{"compound": "bare Ge(100), with buckled dimers (p(2×2))", "system": "etch step CH3Cl(g) → CH3 (on 1 Ge) + Cl (on 1 Ge) (CH3Cl breaking its C-Cl bond), 1.28 nm² cell", "method": "transition-state theory on r2SCAN+rVV10", "remark": "not checked against measurements", "log10(rate/s⁻¹) per free site, from the gas at 1 Torr and 250 °C": 4.3, "log10(rate/s⁻¹) per free site, from the gas at 1 Torr and 600 °C": 3.6, "log10 of the unimolecular rate constant in s⁻¹ at 25 °C, adsorbed state to transition state": 7.7, "log10 of the unimolecular rate constant in s⁻¹ at 250 °C, adsorbed state to transition state": 9.6, "log10 of the unimolecular rate constant in s⁻¹ at 600 °C, adsorbed state to transition state": 10.6}
{"compound": "hydroxylated (101) face of α-cristobalite (SiO2) bearing 4.9 Q³ silanols per nm²", "system": "etch step (*O)3SiBr + HCl(g) → (*O)2SiBrCl + *OH (HCl breaking the Si-O back bond), periodic slab with a lateral area of 1.63 nm²", "method": "transition-state theory on RPBE//r2SCAN+rVV10", "remark": "r2SCAN+rVV10 missed its lab check on barriers", "log10(r/s⁻¹) for barrier crossing per vacant site from the gas at 1 Torr and 25 °C": -29.7, "log10(r/s⁻¹) for barrier crossing per vacant site from the gas at 1 Torr and 250 °C": -16.1, "log10(r/s⁻¹) for barrier crossing per vacant site from the gas at 1 Torr and 600 °C": -8.8}
{"compound": "clean strained Si(001)-(2×1), ε∥ = +1.5%", "system": "reaction PH3(g) → PH2* + H* (dissociative adsorption) at the two atoms of one dimer (bare Si and bare Si), 2.44 nm² slab cell", "method": "transition-state theory on RPBE//r2SCAN+rVV10", "remark": "r2SCAN+rVV10 missed its lab check on barriers", "log10(rate/s⁻¹) per free site from the gas at 1 Torr, 800 °C": 2.7, "log10(rate/s⁻¹) per free site from the gas at 1 Torr, 1000 °C": 2.7, "log10 of the rate coefficient in s⁻¹ for crossing the barrier out of the adsorbed state at 400 °C": 8.5, "log10 of the rate coefficient in s⁻¹ for crossing the barrier out of the adsorbed state at 600 °C": 9.4, "log10 of the rate coefficient in s⁻¹ for crossing the barrier out of the adsorbed state at 800 °C": 10.0, "log10 of the rate coefficient in s⁻¹ for crossing the barrier out of the adsorbed state at 1000 °C": 10.4}
{"compound": "amorphous HfO2 with 6.7 OH/nm²", "system": "reaction O-HfCl3* + H2O → O-HfCl2(OH)* + HCl (co-reactant's ligand exchange; following O-H* + HfCl4 → O-HfCl3* + HCl; the grafted Hf is bonded to one O and one OH of the surface), 1.19 nm² slab cell", "method": "transition-state theory on rev-vdW-DF2//r2SCAN+rVV10", "remark": "r2SCAN+rVV10 missed its lab check on barriers; one patch of a glass that a learned potential made; the barrier may be largely the molecule's release from another site; the products lie above the transition state", "log10(rate/s⁻¹) per free site from the gas at 1 Torr, 100 °C": 1.1, "log10(rate/s⁻¹) per free site from the gas at 1 Torr, 200 °C": 1.3, "log10(rate/s⁻¹) per free site from the gas at 1 Torr, 300 °C": 1.5, "log10(rate/s⁻¹) per free site from the gas at 1 Torr, 400 °C": 1.6, "log10 of the rate coefficient in s⁻¹ for crossing the barrier out of the adsorbed state at 100 °C": 1.8, "log10 of the rate coefficient in s⁻¹ for crossing the barrier out of the adsorbed state at 200 °C": 4.0}
{"compound": "otherwise H-covered AlN(0001)", "system": "reaction GaCH3(g) + NH2* → NH(GaH(CH3))* (insertion in a surface bond) at a surface Al atom, H on three top atoms in four, a neighbouring Al bears H, 1.00 nm² cell", "method": "transition-state theory on r2SCAN+rVV10", "remark": "not checked against measurements; a higher saddle may lie on the way; the surface rearranged as it relaxed", "log10(rate/s⁻¹) per free site from the gas at 1 Torr, 1100 °C": 2.3, "log10(rate/s⁻¹) per free site from the gas at 1 Torr, 1350 °C": 2.4, "log10(rate/s⁻¹) per free site from the gas at 1 Torr, 1600 °C": 2.5}
{"compound": "(0001) face of beta-Si3N4 carrying 6.0 NH2 and 6.0 NH groups per square nanometer", "system": "etch step (*N)2(*NH)Si(SH) + H2O(g) → (*N)2Si(OH)(SH)···*NH2 (H2O adding across the Si-N back bond (to *NH)), periodic slab with a lateral area of 1.50 nm²", "method": "transition-state theory on rev-vdW-DF2//r2SCAN+rVV10", "remark": "r2SCAN+rVV10 missed its lab check on barriers", "log10(r/s⁻¹) for barrier crossing per vacant site from the gas at 1 Torr and 25 °C": -20.8, "log10(r/s⁻¹) for barrier crossing per vacant site from the gas at 1 Torr and 250 °C": -11.2, "log10(r/s⁻¹) for barrier crossing per vacant site from the gas at 1 Torr and 600 °C": -6.0, "common logarithm of the rate coefficient in s⁻¹ for crossing the barrier from the adsorbed state at 25 °C": -16.2, "common logarithm of the rate coefficient in s⁻¹ for crossing the barrier from the adsorbed state at 250 °C": -4.2, "common logarithm of the rate coefficient in s⁻¹ for crossing the barrier from the adsorbed state at 600 °C": 2.1}
{"compound": "4H-SiC(000-1) with all other sites capped by H", "system": "reaction H2(g) + Cl* → H* + HCl(g) (exchange with a surface group; the two bonds swap partners) at a surface C atom, H on an adjacent C, 0.98 nm² surface cell", "method": "transition-state theory on r2SCAN+rVV10", "remark": "not checked against measurements", "log10(rate/s⁻¹) per free site from the gas at 1 Torr, 1100 °C": -4.1, "log10(rate/s⁻¹) per free site from the gas at 1 Torr, 1350 °C": -2.5, "log10(rate/s⁻¹) per free site from the gas at 1 Torr, 1600 °C": -1.3}
{"compound": "(100) surface of Si0.5Ge0.5 in the 2×1 reconstruction with one H at each end of every dimer", "system": "etch step (*Si)2SiF2 + HF(g) → (*Si)SiF3 + *SiH (HF breaking the Si-Si back bond; once the site has reacted with 1 HF), Si site with initial bond lengths Si–F 1.60 and 1.61 Å, Si–Si 2.34 and 2.35 Å, cleavage of the 2.35 Å bond, 1.22 nm² surface cell", "method": "transition-state theory on RPBE//r2SCAN+rVV10", "remark": "r2SCAN+rVV10 missed its lab check on barriers; a lower path may exist; one random arrangement of the alloy", "log10(r/s⁻¹) for barrier crossing per vacant site from the gas at 1 Torr and 25 °C": -22.9, "log10(r/s⁻¹) for barrier crossing per vacant site from the gas at 1 Torr and 250 °C": -11.8, "log10(r/s⁻¹) for barrier crossing per vacant site from the gas at 1 Torr and 600 °C": -5.7}
{"compound": "adsorbate-free m-WO3(001)", "system": "etch step CH3Cl(g) → CH3 (on 1 O) + Cl (on 1 W) (CH3Cl breaking its C-Cl bond), lateral cell area of 1.08 nm²", "method": "transition-state theory on rev-vdW-DF2//r2SCAN+rVV10", "remark": "not checked against measurements", "log10(rate/s⁻¹) per free site, from the gas at 1 Torr and 25 °C": -18.3, "log10(rate/s⁻¹) per free site, from the gas at 1 Torr and 250 °C": -9.9, "log10(rate/s⁻¹) per free site, from the gas at 1 Torr and 600 °C": -5.3, "log10 of the unimolecular rate constant in s⁻¹ at 25 °C, adsorbed state to transition state": -16.0, "log10 of the unimolecular rate constant in s⁻¹ at 250 °C, adsorbed state to transition state": -4.0, "log10 of the unimolecular rate constant in s⁻¹ at 600 °C, adsorbed state to transition state": 2.4}
{"compound": "clean Si(001)-2×1, with one Sn atom just under the site", "system": "reaction Si2H6(g) → Si2H5* + H* (dissociative adsorption) at the two atoms of one dimer (bare Si and bare Si), 2.36 nm² cell", "method": "transition-state theory on rev-vdW-DF2//r2SCAN+rVV10", "remark": "r2SCAN+rVV10 missed its lab check on barriers", "log10(rate/s⁻¹) per free site from the gas at 1 Torr, 400 °C": 3.3, "log10(rate/s⁻¹) per free site from the gas at 1 Torr, 600 °C": 2.9, "log10(rate/s⁻¹) per free site from the gas at 1 Torr, 800 °C": 2.8, "log10(rate/s⁻¹) per free site from the gas at 1 Torr, 1000 °C": 2.7, "log10 of the rate coefficient in s⁻¹ for crossing the barrier out of the adsorbed state at 400 °C": 10.3, "log10 of the rate coefficient in s⁻¹ for crossing the barrier out of the adsorbed state at 600 °C": 10.8}
{"compound": "OH-terminated α-Al2O3(0001) with a bridging-OH coverage of 15.3 per nm²", "system": "reaction O-HfCl3* + H2O → O-HfCl2(OH)* + HCl (co-reactant's ligand exchange; following O-H* + HfCl4 → O-HfCl3* + HCl; the grafted Hf is bonded to one O and two OH of the surface), 1.37 nm² slab cell", "method": "transition-state theory on ωB97M-V//r2SCAN+rVV10", "remark": "r2SCAN+rVV10 missed its lab check on barriers; the products lie above the transition state", "log10(rate/s⁻¹) per free site from the gas at 1 Torr, 100 °C": 4.0, "log10(rate/s⁻¹) per free site from the gas at 1 Torr, 200 °C": 3.8, "log10(rate/s⁻¹) per free site from the gas at 1 Torr, 300 °C": 3.7, "log10(rate/s⁻¹) per free site from the gas at 1 Torr, 400 °C": 3.7, "log10 of the rate coefficient in s⁻¹ for crossing the barrier out of the adsorbed state at 100 °C": 5.3, "log10 of the rate coefficient in s⁻¹ for crossing the barrier out of the adsorbed state at 200 °C": 7.0}
{"compound": "fluorinated monoclinic ZrO2(-111), with 18.0 F per nm²", "system": "etch step *ZrF4 + HF(g) → *ZrF4-F + H (on 1 O) (HF splitting its H-F bond), at a site with one Zr that starts bonded to O at 1.97, O at 1.99, O at 2.24, F at 2.02, F at 2.07, F at 2.16 and F at 2.36 Å, 1.33 nm² cell", "method": "transition-state theory on rev-vdW-DF2//r2SCAN+rVV10", "remark": "not checked against measurements; the surface is metastable, as it has a lower form", "log10(r/s⁻¹) for barrier crossing per vacant site from the gas at 1 Torr and 25 °C": -7.4, "log10(r/s⁻¹) for barrier crossing per vacant site from the gas at 1 Torr and 250 °C": -3.3, "log10(r/s⁻¹) for barrier crossing per vacant site from the gas at 1 Torr and 600 °C": -1.1, "common logarithm of the rate coefficient in s⁻¹ for crossing the barrier from the adsorbed state at 25 °C": -6.8, "common logarithm of the rate coefficient in s⁻¹ for crossing the barrier from the adsorbed state at 250 °C": 1.6, "common logarithm of the rate coefficient in s⁻¹ for crossing the barrier from the adsorbed state at 600 °C": 6.0}